[r²SCAN] orthorhombic In5Ga2P5As2 [Imm2, no. 44], Sb_As (next to 4 In), 1 out of 4: a = 4.136 angstrom, unit cell dimension b = 4.142 angstrom, lattice constant c = 41.27 angstrom, mean dopant-site bond length (CN = 4) = 2.742 angstrom, volumetric strain based on volume per atom = 1.640 %
[MACE-MPA-0 (machine-learned potential)] monoclinic In4AsP3S4 [Cm, no. 8]: Hill shear modulus = 22.60 GPa, isotropic Young's modulus in the Voigt–Reuss–Hill (VRH) scheme = 58.57 GPa, maximum zone-centre phonon frequency ω_max of the modelled cell = 314.6 cm-1, VRH Poisson's ratio = 0.296, isotropic aggregate V_P = 4.032 km s⁻¹, isotropic aggregate V_S = 2.171 km s⁻¹
[HSE] ScRu2Ge2 [I4/mmm], neutral Ge vacancy, 25-atom cell, from the pure elements (remark: doubtful: it includes the strain energy of another functional's geometry): E_form = 3.09 eV
[mBEEF] trigonal Pt3CuAl6(11-20) [P3m1, no. 156], 8.4 Å slab: work function Φ = 4.90 eV
[r2SCAN+rVV10] VFeGa [I4mm], (110) surface, 14.1 Å film: electronic density of states near the Fermi level (within about 0.2 eV) = 0.751 states/eV per atom
[optB88-vdW] orthorhombic Ga5N3SeS2 [Pmm2, no. 25] (remark: doubtful: it includes the strain energy of another functional's geometry): formation energy referenced to the Pmm2 phases of Ga5N3Se3 and Ga5N3S3 = -11.30 meV/atom
[r2SCAN50] chalcopyrite CuAlSe2 [I-42d, no. 122], Ti_Cu, 1 out of 10: maximum local spin moment = 1.673 μB
[PBEsol+DMFT] rhombohedral La2FeZnO6 [R-3, no. 148]: maximum PM-phase persistent d-shell moment = 3.909 μB, largest instantaneous d-shell magnetic moment = 4.045 μB